{"compound": "MgPdF6", "space_group": "R-3", "system": "(10-10) facet, 4.3 Å thick film", "method": "DFT (PBEsol)", "E_vac − E_VBM [eV]": 8.46}
{"compound": "MgZr3Co4", "space_group": "C2/m", "method": "DFT (r2SCAN)", "cell volume per atom [Å³ per atom]": 15.7}
{"compound": "Mg2RhIn", "space_group": "Cmcm", "method": "SCAN+rVV10", "electronic DOS in a window of about ±0.4 eV centered on the Fermi energy [states/eV per atom]": 0.411}
{"compound": "Ge3Si2", "space_group": "C2/c", "system": "In substituting for Ge (site 1 of 3), 1 in 18", "method": "LAK", "remark": "doubtful: it includes the strain energy of another functional's geometry", "ΔE_sub [eV]": 1.09}
{"compound": "Ca6AuAg", "space_group": "I4/mmm", "system": "(100) facet, 7.8 Å thick film", "method": "DFT (r2SCAN)", "work function Φ [eV]": 2.82}
{"compound": "cuprite cuprous oxide", "system": "(311) facet, 3.8 Å thick film", "method": "DFT (r2SCAN)", "surface energy σ [J m⁻²]": 0.94}
{"compound": "TiIrGe", "space_group": "P-62c", "system": "Pb_Ge, on 1 of 12 sublattice sites", "method": "hybrid DFT (HSE06)", "remark": "doubtful: the average over energy may be far from the value at the Fermi level itself, and can even change the other way", "electronic DOS in a window of about ±0.4 eV centered on the Fermi energy [states/eV per atom]": 0.175}
{"compound": "Co3C2Se2O10", "space_group": "C2/m", "system": "Ni_Co (site 1 of 2), on 1 of 6 sublattice sites", "method": "vdW-DF2", "remark": "doubtful: the moment doesn't fit the electron count, so bands are partly filled on this k-mesh", "cell spin magnetic moment [μ_B]": 15.54, "largest single-site spin moment (m_max) [μ_B]": 2.588}
{"compound": "CdSrCa3O5", "space_group": "Cm", "method": "SevenNet-l3i5 (machine-learned potential)", "compression modulus [GPa]": 98}
{"compound": "MgCdSeTe", "space_group": "Cc", "system": "neutral Se vacancy, 32-atom cell", "method": "hybrid DFT (HSE06)", "average outward displacement of the defect's nearest neighbors [Å]": -0.177, "maximum change in position of a host atom [Å]": 0.777}
{"compound": "ZrMoN2", "space_group": "Pnma", "method": "DFT (LDA)", "electronic DOS in a window of about ±0.4 eV centered on the Fermi energy [states/eV per atom]": 0.316}
{"compound": "BaCuGe3", "space_group": "Fmm2", "method": "hybrid DFT (HSE06)", "calculated band-gap energy [eV]": 0.00}
{"compound": "CdZn3Se4", "space_group": "Amm2", "system": "Br substituting for Se (next to 2 Cd and 2 Zn), 1 in 16", "method": "hybrid DFT (HSE06)", "remark": "doubtful: it includes the strain energy of another functional's geometry", "ΔE_sub [eV]": 1.52}
{"compound": "barium bismuthate", "space_group": "R3", "system": "v_O (q = 0) (site 2 of 2), 30-atom supercell", "method": "PBEsol+D3(BJ)", "calculated widest DOS gap near the Fermi level EF [eV]": 1.479, "calculated gap between the highest occupied and lowest unoccupied levels [eV]": 1.479}
{"compound": "SrTcO3", "space_group": "C2/m", "method": "r²SCAN+D3(BJ)-ATM", "formation energy per atom [eV atom⁻¹]": -2.31}
{"compound": "B2 VRu", "space_group": "Pm-3m", "system": "Sr substituting for V, 1 in 16", "method": "PBEsol+DMFT", "largest persistent d-electron local moment in the paramagnet [μ_B]": 0.537, "maximum equal-time d-shell moment [μ_B]": 1.944}